Calculated properties

* LuCuO₂ (P6₃/mmc), absolute temperature 300 K: DFT-r2SCAN median mean free path (MFP) of heat-conducting phonons 180 nm, median speed of heat-carrying phonons 2.8 km/s, median lifetime of heat-carrying phonons 53 ps
* Mn₂TeS₆ (C2/m), absolute temperature 300 K: r2SCAN+rVV10 median mean free path (MFP) of heat-conducting phonons 55 nm, median speed of heat-carrying phonons 3.2 km/s, median lifetime of heat-carrying phonons 16 ps